Task: estimate the ωB97X-D3(BJ) result for an intermediate in the gas-phase exchange of ligands between WO₂Cl₂ and BH₃ to give WH(O)₂Cl and BH₂Cl (singlet, with both the reactant and the product bonds).
Answer: r_B–Cl (bond formed during the reaction) 1.94 Å and Mayer bond order of the new B–Cl bond made by the reaction 0.76

Q: What does ωB97X-D3(BJ) give for the gas-phase abstraction BCl3 + SiCl3 → BCl2 + SiCl4?
A: The length of the reacting B–Cl bond in the first reactant is 1.74 Å, the MBO(B–Cl) for the reacting bond in the first reactant is 1.33 and the Hirshfeld partial charge on the B atom of the first reactant is 0.16 e.